Calculations on the ligand dissociation step CuO(Me-amd)(ad) → CuO(ad) + Me-amd(ad) on copper (111) (Me-amd: N,N'-dimethylacetamidinate) with RPBE//rev-vdW-DF2 (remark: this method puts whole depositions too far uphill) yield a ΔE_rxn (species adsorbed separately) of 0.68 eV.
With r2SCAN+rVV10//rev-vdW-DF2, we obtain for MoHO2Br* + H* -> MoO2Br* + H2* on Mo (110) (remark: this method puts whole depositions too far uphill) a ΔE_rxn (species adsorbed separately) of 0.95 eV.
Calculations on the reaction Si-H + H2O → Si-OH + H2 of one molecule with one Si-H bond in a-Si:H with C_H = 10 at.% (simulation cell: H12Si108) (at one 1.5 Å bond picked for a low transition state, with the attacked Si bonded to H at 1.50, Si at 2.30, Si at 2.32 and Si at 2.32 Å, and the leaving H to 1 Si) with PBE0-D3(BJ) on r2SCAN+rVV10 geometries (remark: the same calculation in r2SCAN+rVV10 missed its lab check on reaction energies; a learned potential made the glass; some cells of the glass have a lower form) yield a reaction energy (relative to the gas-phase molecule and pristine glass, by-product in the gas phase, negative if exothermic) of -0.62 eV.
With rev-vdW-DF2//r2SCAN+rVV10, we obtain for the reaction Ru(C6H6)(chd) → Ru(C6H6)* + chd (Ru(C6H6)(chd) = (benzene)(1,3-cyclohexadiene)ruthenium) on amorphous Ta2O5 with 4.7×10¹⁴ OH/cm² (1.27 nm² of surface per supercell) (remark: not checked against measurements; one patch of a glass that a learned potential made; the slab has a lower form) a reaction energy from the separated reactants to the adsorbed products of 0.81 eV, an overall energy change of reaction from isolated reactants to isolated products of 1.33 eV and an energy cost of desorbing the volatile by-product of 0.52 eV.
With optB88-vdW//rev-vdW-DF2, we obtain for CHCCH* dissociation into CHC* and CH* on Rh(111) (remark: not checked against measurements) a ΔE_rxn (species adsorbed separately) of 0.05 eV.
Calculations on the reaction Mo(CO)6 → Mo(CO)5* + CO on AlN(0001) with θ(NH2) = 0.75 and θ(NH3) = 0.25 per top-layer Al atom (1.00 nm² of surface per supercell) with rev-vdW-DF2//r2SCAN+rVV10 (remark: not checked against measurements; the polar slab has an unscreened field) yield a reaction energy from the separated reactants to the adsorbed products of 0.28 eV, an overall energy change of reaction from isolated reactants to isolated products of 0.46 eV and an energy cost of desorbing the volatile by-product of 0.18 eV.
With rev-vdW-DF2, we obtain for NHNH* → 2 NH* on W(110) (remark: not checked against measurements) a ΔE_rxn (species adsorbed separately) of -2.57 eV.
With rev-vdW-DF2//r2SCAN+rVV10, we obtain for the reaction OH* + BuSH → SBu* + H2O (BuSH = butanethiol) on hydroxylated (0001) surface of hexagonal La2O3 with 10.0 OH groups per nm² (1.20 nm² of surface per supercell) (remark: not checked against measurements; the slab has a lower form; the surface has many forms, and lower ones may exist) a reaction energy from the separated reactants to the adsorbed products of -0.93 eV, an overall energy change of reaction from isolated reactants to isolated products of -0.20 eV and an energy cost of desorbing the volatile by-product of 0.73 eV.
With optB88-vdW//rev-vdW-DF2, we obtain for the reaction Ir(CH3NC(CH3)NCH2)(CO)2* → Ir(CO)2* + CH3NC(CH3)NCH2* on Ir(111) (remark: this method puts whole depositions too far uphill) a ΔE_rxn (species adsorbed separately) of -0.20 eV.
Calculations on SiI2CH3(ads) → CH3(ads) + SiI2(ads) on Mo3Si(110) with Si termination with rev-vdW-DF2 (remark: not checked against measurements) yield a ΔE_rxn (species adsorbed separately) of 0.36 eV.
With HSE06-D3(BJ)//r2SCAN+rVV10, we obtain for the etch step (*Si)2(*SiH)SiBr + HCl(g) → (*Si)2SiBrCl + *SiH2 (HCl breaking the Si-Si dimer bond) on silicon (100) surface in the 2×1 reconstruction with one hydrogen atom at each end of every dimer (simulation box with 1.18 nm² in-plane area) (remark: not checked against measurements) a ΔE_rxn from isolated reactants to product of -0.65 eV.
With optB88-vdW//r2SCAN+rVV10, we obtain for the reaction N-[C4H8O]* + RuCp2 → N-Ru(C5H5)* + [C4H8O]C5H5* (RuCp2 = bis(cyclopentadienyl)ruthenium) at a full inhibitor layer of butanal (bound by butanal → C4H8O*; 0.9 per nm²) on a-Si3N4 with an areal density of 4.3 per nm² for NH2 and 4.3 per nm² for NH (1.16 nm² of surface per supercell) (remark: not checked against measurements; its edge-sharing tetrahedra may be unusually reactive; one patch of a glass that a learned potential made; the slab has a lower form) a reaction energy from the separated reactants to the adsorbed products of 1.42 eV.